DFT results

* SrIrPdGaSn (#129): r²SCAN number of 4p electrons per gallium atom in filled states 2.1, band center ε_4p − E$_{F}$ of occupied Ga states -3.41 eV, number of 5s electrons per tin atom in filled states 1.5, band center ε_5s − E$_{F}$ of occupied Sn states -7.80 eV, number of 5p electrons per tin atom in filled states 2.9, band center ε_5p − E$_{F}$ of occupied Sn states -2.91 eV
* nickel tin phosphide Ni$_{5}$SnP (#123): r²SCAN number of 3d electrons per nickel atom in filled states 8.9, band center ε_3d − E$_{F}$ of occupied Ni states -2.26 eV, number of 5s electrons per tin atom in filled states 1.4, band center ε_5s − E$_{F}$ of occupied Sn states -9.07 eV, number of 5p electrons per tin atom in filled states 3.1, band center ε_5p − E$_{F}$ of occupied Sn states -4.69 eV
* Ag$_{5}$SeF$_{4}$ (#87): r²SCAN number of 4d electrons per silver atom in filled states 9.8, band center ε_4d − E$_{F}$ of occupied Ag states -2.55 eV, number of 4p electrons per selenium atom in filled states 4.7, band center ε_4p − E$_{F}$ of occupied Se states -3.27 eV, number of 2p electrons per fluorine atom in filled states 5.7, band center ε_2p − E$_{F}$ of occupied F states -4.23 eV
* CaLa2S4 (Pnma): r2SCAN+rVV10 number of 5d electrons per lanthanum atom in filled states 1.8, number of 4f electrons per lanthanum atom in filled states 0.2, DOS-weighted average of E − E$_{VBM}$ over occupied La 4f states -0.99 eV, number of 3p electrons per sulfur atom in filled states 4.9, DOS-weighted average of E − E$_{VBM}$ over occupied S 3p states -1.45 eV
* Pt$_{7}$Ag$_{3}$ intermetallic (#38): r²SCAN number of 5d electrons per platinum atom in filled states 9.0, band center ε_5d − E$_{F}$ of occupied Pt states -2.92 eV, number of 4d electrons per silver atom in filled states 9.8, band center ε_4d − E$_{F}$ of occupied Ag states -4.41 eV
* sodium silver fluoride Na$_{3}$AgF$_{6}$ (#14): r²SCAN number of 4d electrons per silver atom in filled states 8.9, DOS-weighted average of E − E$_{VBM}$ over occupied Ag 4d states -3.53 eV, number of 2p electrons per fluorine atom in filled states 5.7, DOS-weighted average of E − E$_{VBM}$ over occupied F 2p states -2.23 eV
* Mg$_{6}$In$_{5}$Al intermetallic (#71): r²SCAN number of 5s electrons per indium atom in filled states 1.4, band center ε_5s − E$_{F}$ of occupied In states -5.49 eV, number of 5p electrons per indium atom in filled states 2.8, band center ε_5p − E$_{F}$ of occupied In states -3.05 eV, number of 3p electrons per aluminum atom in filled states 2.7, band center ε_3p − E$_{F}$ of occupied Al states -3.00 eV
* SrHfS3 (R-3): r2SCAN+rVV10 number of 5d electrons per hafnium atom in filled states 2.5, number of 3p electrons per sulfur atom in filled states 5.0, DOS-weighted average of E − E$_{VBM}$ over occupied S 3p states -1.78 eV
* MnAg2Au9 (P4/mmm): r²SCAN number of 3d electrons per manganese atom in filled states 5.4, band center ε_3d − E$_{F}$ of occupied Mn states -3.74 eV, number of 4d electrons per silver atom in filled states 9.9, band center ε_4d − E$_{F}$ of occupied Ag states -4.58 eV, number of 5d electrons per gold atom in filled states 9.8, band center ε_5d − E$_{F}$ of occupied Au states -4.49 eV
* MnPd$_{6}$Cu$_{5}$ intermetallic (#65): r²SCAN number of 3d electrons per manganese atom in filled states 5.4, band center ε_3d − E$_{F}$ of occupied Mn states -2.92 eV, number of 4d electrons per palladium atom in filled states 9.5, band center ε_4d − E$_{F}$ of occupied Pd states -2.65 eV, number of 3d electrons per copper atom in filled states 9.8, band center ε_3d − E$_{F}$ of occupied Cu states -2.04 eV
* Co$_{5}$In$_{6}$ intermetallic (#71): r²SCAN number of 3d electrons per cobalt atom in filled states 8.0, band center ε_3d − E$_{F}$ of occupied Co states -1.86 eV, number of 5s electrons per indium atom in filled states 1.1, band center ε_5s − E$_{F}$ of occupied In states -6.48 eV, number of 5p electrons per indium atom in filled states 2.3, band center ε_5p − E$_{F}$ of occupied In states -3.87 eV
* NaGdSiS4 (P21): r²SCAN number of 5d electrons per gadolinium atom in filled states 1.7, number of 4f electrons per gadolinium atom in filled states 7.1, DOS-weighted average of E − E$_{VBM}$ over occupied Gd 4f states -4.17 eV, number of 3p electrons per silicon atom in filled states 2.2, number of 3p electrons per sulfur atom in filled states 4.7, DOS-weighted average of E − E$_{VBM}$ over occupied S 3p states -1.86 eV
* EuAuCd intermetallic (#62): r²SCAN number of 5d electrons per europium atom in filled states 1.9, band center ε_5d − E$_{F}$ of occupied Eu states -2.66 eV, number of 4f electrons per europium atom in filled states 6.9, band center ε_4f − E$_{F}$ of occupied Eu states -0.39 eV, number of 5d electrons per gold atom in filled states 9.7, band center ε_5d − E$_{F}$ of occupied Au states -4.80 eV
* double perovskite Ca$_{2}$FeIrO$_{6}$: r2SCAN+U number of 3d electrons per iron atom in filled states 5.7, DOS-weighted average of E − E$_{VBM}$ over occupied Fe 3d states -6.53 eV, number of 5d electrons per iridium atom in filled states 6.4, DOS-weighted average of E − E$_{VBM}$ over occupied Ir 5d states -4.58 eV, number of 2p electrons per oxygen atom in filled states 5.1, DOS-weighted average of E − E$_{VBM}$ over occupied O 2p states -3.71 eV
* Cu$_{4}$AuZn$_{3}$ intermetallic (#51): r²SCAN number of 3d electrons per copper atom in filled states 9.8, band center ε_3d − E$_{F}$ of occupied Cu states -3.17 eV, number of 5d electrons per gold atom in filled states 9.8, band center ε_5d − E$_{F}$ of occupied Au states -5.24 eV, number of 3d electrons per zinc atom in filled states 10, band center ε_3d − E$_{F}$ of occupied Zn states -7.75 eV
* ZrPt$_{5}$Al intermetallic (#123): r²SCAN number of 4d electrons per zirconium atom in filled states 2.9, band center ε_4d − E$_{F}$ of occupied Zr states -3.46 eV, number of 5d electrons per platinum atom in filled states 9.0, band center ε_5d − E$_{F}$ of occupied Pt states -3.31 eV, number of 3p electrons per aluminum atom in filled states 2.3, band center ε_3p − E$_{F}$ of occupied Al states -3.89 eV